Calculated properties

TiNbSe4 (space group P2/m) (+1% biaxial strain parallel to (001)) was studied in r2SCAN+D3(BJ), where its cell parameter a equals 6.144 Å, its b equals 3.538 Å, its length of lattice vector c equals 6.112 Å, its ρ equals 5.707 g cm⁻³, its average nearest-neighbor distance equals 2.567 Å and its shortest Ti nearest-neighbour distance equals 2.558 Å.

Sc2MnAuC (space group P4/mmm) (at 4 GPa) was studied in r2SCAN+rVV10 (remark: not the ground state), where its net spin moment equals 0.61 μB per atom.

PdPbF6 (space group R-3) was studied in optB88-vdW, where its cell volume per atom equals 15.4 Å³/atom.

In4Al2AsBi5 (space group P3m1) was studied in WC (remark: doubtful: it includes the strain energy of another functional's geometry), where its formation energy per atom equals 0.06 eV/atom.